{"formula": "Pd3Al5", "sg": "Pmmm, no. 47", "case": "with the lattice vectors of Ag3Al5", "xc": "HSE06 hybrid DFT", "computed bandgap [eV]": 0.00}